[WC] CuGaCd (Pmmm), (001)-plane biaxial strain: -1.5%: DOS within ~0.2 eV of EF = 0.297 states/eV per atom, average Fermi velocity = 10.89 10⁵ m/s
[SevenNet-0+D3(BJ) (machine-learned potential)] BiAuH2F2 (R3m): C11 = 19.33 GPa, C12 = 70.31 GPa, C13 = 3.07 GPa, C33 = 31.28 GPa, C44 = -0.26 GPa
[PBEsol] Na2MgSn (P6_3/mmc), (0001)-plane biaxial strain: +3%: lowest q = 0 optical phonon frequency ν_opt (minus sign if imaginary) = 45.66 cm^-1
[PBEsol] CsIF2 (R-3m): electron effective mass m* = 0.95 mₑ
[PBEsol] ScAl4GaN6 (P3m1): average volume per atom = 11.2 Å³/atom
[PBEsol] InCuSc2O4 (P-6m2) (remark: without LO-TO splitting): highest Γ-point phonon frequency = 711 cm^-1
[mBJ] Na2H4NiSe2O10 (P-1), (100)-plane biaxial strain: +2%: max. atomic spin moment ms = 1.845 μB
[SCAN] TlInAs2 (P4/mmm): DOS within ~0.2 eV of EF = 0.372 states/eV per atom, average Fermi velocity = 8.194 10⁵ m/s
[LDA] Cu2CdSnO4 (P-3m1): DOS within ~0.4 eV of EF = 0.438 states/eV per atom, max. atomic spin moment ms = 0.000 μB
[PBEsol] niobium (Im-3m): bulk modulus B0 = 181 GPa; vs experimental value: bulk modulus = 170.3 GPa (bcc, polycrystal, 298 K)
[r²SCAN] Cu3In4 (I4/mmm), +3% biaxial strain in the (100) plane, other dimensions held: DOS within ~0.2 eV of EF = 0.352 states/eV per atom, energy difference ΔE with respect to the unstrained lattice = 11.17 meV per atom, mean biaxial stress (tension positive) = 2.710 GPa
[LDA] Sr2ZrSnO6 (P4/mmm): lowest q = 0 optical phonon frequency ν_opt (minus sign if imaginary) = -163.3 cm^-1